DFT results

SiO2 film on the Si(111) substrate in model 2, O atom (bonded to 1 H at 0.96 Å and 1 Si at 1.65 Å with an angle of 116°; 0.7 Å into the amorphous SiO2 from the interface) in a stack | HSE06 hybrid DFT (remark: one small model of the interface) | intrinsic-atomic-orbital (IAO) charge of O (ground state) -0.83 e